At the r2SCAN+U level, Sr3Fe2O5 in Immm (at 300 K) shows a third-order anharmonic force in classically sampled thermal configurations as a percent of the harmonic force of 15, a percentage of the inverse lifetime of heat-carrying phonons due to four-phonon collisions of 7 and a percent of lattice heat conduction due to interband phonon tunneling of 9.